non-crystalline In-Ga oxide of metal composition In:Ga = 3:1, Ga atom (bonded to 4 O; 3.00 Å from the defect) at an O vacancy (charge 0; the missing O was bonded to 2 In and 1 Ga; nearest metals Ga at 1.6 Å, In at 2.2 Å, In at 2.6 Å, Ga at 3.0 Å and In at 3.6 Å) / DFT-r2SCAN (remark: not checked against measurements; a learned potential made the glass; with the core hole its sign may differ) / initial-state chemical shift of the Ga 1s binding energy from its mean in the defect-free film 0.05 eV / initial-state Ga 1s core-level binding energy shift relative to the same atom in the defect-free structure 0.03 eV
InGaZnO4 with an amorphous structure, Ga atom (bonded to 5 O; 3.85 Å from the defect) at an O vacancy holding two H (charge 0; as two H on metals; the missing O was bonded to 3 In and 1 Zn; nearest metals Zn at 1.9 Å, In at 2.2 Å, In at 2.2 Å, In at 2.3 Å and Zn at 3.0 Å) / DFT-r2SCAN (remark: not checked against measurements; a learned potential made the glass; with the core hole its sign may differ) / initial-state chemical shift of the Ga 1s binding energy from its mean in the defect-free film 0.10 eV / initial-state Ga 1s core-level binding energy shift relative to the same atom in the defect-free structure 0.03 eV
In-Ga-Zn oxide (amorphous, 1:3:2 metal atomic ratio), Ga atom (bonded to 4 O; 3.62 Å from the defect) at an O vacancy (charge +2; the missing O was bonded to 1 Ga and 2 Zn; nearest metals Zn at 2.4 Å, Zn at 2.6 Å, Ga at 2.8 Å, Ga at 3.4 Å and Ga at 3.4 Å) / DFT-r2SCAN (remark: not checked against measurements; a learned potential made the glass; without the cell's charged background, about 0.2 eV higher per unit of positive charge; with the core hole its sign may differ) / initial-state chemical shift of the Ga 1s binding energy from its mean in the defect-free film 0.21 eV / initial-state Ga 1s core-level binding energy shift relative to the same atom in the defect-free structure 0.08 eV
amorphous In-Ga-Zn oxide (In:Ga:Zn = 2:2:1), Ga atom (bonded to 5 O; 2.67 Å from the defect) at interstitial H (charge -1; as a hydroxyl; nearest metals Ga at 2.7 Å, Zn at 2.7 Å, In at 2.9 Å, In at 2.9 Å and In at 3.1 Å) / DFT-r2SCAN (remark: not checked against measurements; a learned potential made the glass; metals trap two of the electrons, and in HSE06 such forms are almost never as stable as charge +1; without the cell's charged background, about 0.2 eV higher per unit of positive charge; with the core hole its sign may differ) / initial-state chemical shift of the Ga 1s binding energy from its mean in the defect-free film 0.04 eV / initial-state Ga 1s core-level binding energy shift relative to the same atom in the defect-free structure 0.05 eV
Ga2O3 with an amorphous structure, Ga atom (bonded to 4 O; 3.94 Å from the defect) at interstitial H (charge -1; as H on metal; nearest metals Ga at 1.6 Å, Ga at 1.7 Å, Ga at 2.5 Å, Ga at 2.6 Å and Ga at 3.2 Å) / DFT-r2SCAN (remark: not checked against measurements; a learned potential made the glass; usually not the lowest form at this charge; without the cell's charged background, about 0.2 eV higher per unit of positive charge; with the core hole its sign may differ) / initial-state chemical shift of the Ga 1s binding energy from its mean in the defect-free film -0.36 eV / initial-state Ga 1s core-level binding energy shift relative to the same atom in the defect-free structure -0.40 eV
In-Ga-Zn oxide (amorphous, 1:2:1 metal atomic ratio), Ga atom (neighbours O at 1.79, 1.86, 1.86 and 1.90 Å; nearest metal In at 3.11 Å), no defects, quench #1 / DFT-r2SCAN (remark: not checked against measurements; a learned potential made the glass) / initial-state chemical shift of the Ga 1s binding energy from its mean in the defect-free film 0.00 eV
In-Ga-Zn oxide (amorphous, 2:1:1 metal atomic ratio), Ga atom (bonded to 4 O; 3.64 Å from the defect) at an O vacancy holding two H (charge +2; as one H on metal and a hydroxyl; the missing O was bonded to 3 In and 1 Zn; nearest metals Zn at 1.8 Å, In at 2.1 Å, In at 2.4 Å, In at 2.4 Å and Ga at 3.8 Å) / DFT-r2SCAN (remark: not checked against measurements; a learned potential made the glass; without the cell's charged background, about 0.2 eV higher per unit of positive charge; with the core hole its sign may differ) / initial-state chemical shift of the Ga 1s binding energy from its mean in the defect-free film -0.24 eV / initial-state Ga 1s core-level binding energy shift relative to the same atom in the defect-free structure 0.15 eV
non-crystalline In-Ga oxide of metal composition In:Ga = 2:1, Ga atom (bonded to 4 O; 3.54 Å from the defect) at an O vacancy (charge +2; the missing O was bonded to 3 In and 1 Ga; nearest metals Ga at 2.1 Å, In at 2.4 Å, In at 2.6 Å, Ga at 3.2 Å and In at 3.3 Å) / DFT-r2SCAN (remark: not checked against measurements; a learned potential made the glass; without the cell's charged background, about 0.2 eV higher per unit of positive charge; with the core hole its sign may differ) / initial-state chemical shift of the Ga 1s binding energy from its mean in the defect-free film 0.41 eV / initial-state Ga 1s core-level binding energy shift relative to the same atom in the defect-free structure 0.32 eV
non-crystalline Ga-Zn oxide of metal composition Ga:Zn = 2:1, Ga atom (bonded to 4 O; 2.32 Å from the defect) at an O vacancy holding one H (charge +1; as H on metal; the missing O was bonded to 3 Ga; nearest metals Ga at 1.8 Å, Ga at 2.0 Å, Ga at 2.3 Å, Ga at 3.3 Å and Zn at 3.4 Å) / DFT-r2SCAN (remark: not checked against measurements; a learned potential made the glass; without the cell's charged background, about 0.2 eV higher per unit of positive charge; with the core hole its sign may differ) / initial-state chemical shift of the Ga 1s binding energy from its mean in the defect-free film 1.32 eV / initial-state Ga 1s core-level binding energy shift relative to the same atom in the defect-free structure 0.57 eV
In-Ga-Zn oxide (amorphous, 1:4:1 metal atomic ratio), Ga atom (bonded to 5 O; to 6 O without the defect; 2.25 Å from the defect) at an O vacancy (charge 0; the missing O was bonded to 3 Ga; nearest metals Ga at 1.5 Å, Ga at 1.7 Å, Ga at 2.3 Å, Ga at 3.1 Å and Zn at 3.1 Å) / DFT-r2SCAN (remark: not checked against measurements; a learned potential made the glass; with the core hole its sign may differ) / initial-state chemical shift of the Ga 1s binding energy from its mean in the defect-free film 0.49 eV / initial-state Ga 1s core-level binding energy shift relative to the same atom in the defect-free structure 0.46 eV
In-Ga-Zn oxide (amorphous, 2:3:1 metal atomic ratio), Ga atom (bonded to 4 O; 3.53 Å from the defect) at an O vacancy holding one H (charge +1; as H on metal; the missing O was bonded to 1 In and 2 Ga; nearest metals Ga at 2.0 Å, In at 2.0 Å, Ga at 2.4 Å, Ga at 3.5 Å and Zn at 3.5 Å) / DFT-r2SCAN (remark: not checked against measurements; a learned potential made the glass; without the cell's charged background, about 0.2 eV higher per unit of positive charge; with the core hole its sign may differ) / initial-state chemical shift of the Ga 1s binding energy from its mean in the defect-free film -0.16 eV / initial-state Ga 1s core-level binding energy shift relative to the same atom in the defect-free structure 0.08 eV
amorphous Ga-Zn oxide (Ga:Zn = 1:2), Ga atom (bonded to 4 O; 3.68 Å from the defect) at an O vacancy holding two H (charge +2; as one H on metal and a hydroxyl; the missing O was bonded to 2 Ga and 1 Zn; nearest metals Ga at 1.8 Å, Ga at 1.9 Å, Zn at 2.3 Å, Zn at 2.7 Å and Zn at 3.6 Å) / DFT-r2SCAN (remark: not checked against measurements; a learned potential made the glass; without the cell's charged background, about 0.2 eV higher per unit of positive charge; with the core hole its sign may differ) / initial-state chemical shift of the Ga 1s binding energy from its mean in the defect-free film 0.32 eV / initial-state Ga 1s core-level binding energy shift relative to the same atom in the defect-free structure 0.11 eV
amorphous In-Ga oxide (In:Ga = 1:2), Ga atom (bonded to 4 O; 3.51 Å from the defect) at interstitial H (charge +1; as a hydroxyl; nearest metals Ga at 2.4 Å, In at 2.5 Å, Ga at 2.6 Å, In at 2.7 Å and Ga at 2.8 Å) / DFT-r2SCAN (remark: not checked against measurements; a learned potential made the glass; without the cell's charged background, about 0.2 eV higher per unit of positive charge; with the core hole its sign may differ) / initial-state chemical shift of the Ga 1s binding energy from its mean in the defect-free film -0.02 eV / initial-state Ga 1s core-level binding energy shift relative to the same atom in the defect-free structure 0.06 eV
amorphous In-Ga oxide (In:Ga = 1:1), Ga atom (bonded to 5 O; 2.76 Å from the defect) at interstitial H (charge -1; as H on metal; nearest metals Ga at 1.6 Å, Ga at 2.0 Å, Ga at 2.8 Å, In at 3.2 Å and In at 3.2 Å) / DFT-r2SCAN (remark: not checked against measurements; a learned potential made the glass; usually not the lowest form at this charge; without the cell's charged background, about 0.2 eV higher per unit of positive charge; with the core hole its sign may differ) / initial-state chemical shift of the Ga 1s binding energy from its mean in the defect-free film -0.15 eV / initial-state Ga 1s core-level binding energy shift relative to the same atom in the defect-free structure -0.03 eV
non-crystalline Ga-Zn oxide of metal composition Ga:Zn = 5:1, Ga atom (bonded to 5 O; 3.13 Å from the defect) at an O vacancy (charge +2; the missing O was bonded to 3 Ga and 1 Zn; nearest metals Ga at 2.1 Å, Ga at 2.3 Å, Ga at 2.8 Å, Zn at 2.9 Å and Ga at 3.1 Å) / DFT-r2SCAN (remark: not checked against measurements; a learned potential made the glass; includes a lasting rearrangement of the glass; without the cell's charged background, about 0.2 eV higher per unit of positive charge; with the core hole its sign may differ) / initial-state chemical shift of the Ga 1s binding energy from its mean in the defect-free film 0.78 eV / initial-state Ga 1s core-level binding energy shift relative to the same atom in the defect-free structure 0.29 eV
non-crystalline In-Ga oxide of metal composition In:Ga = 1:5, Ga atom (bonded to 5 O; 3.97 Å from the defect) at interstitial H (charge -1; as H on metal; nearest metals Ga at 1.7 Å, Ga at 1.8 Å, Ga at 2.3 Å, Ga at 2.8 Å and In at 3.3 Å) / DFT-r2SCAN (remark: not checked against measurements; a learned potential made the glass; usually not the lowest form at this charge; without the cell's charged background, about 0.2 eV higher per unit of positive charge; with the core hole its sign may differ) / initial-state chemical shift of the Ga 1s binding energy from its mean in the defect-free film -0.53 eV / initial-state Ga 1s core-level binding energy shift relative to the same atom in the defect-free structure -0.03 eV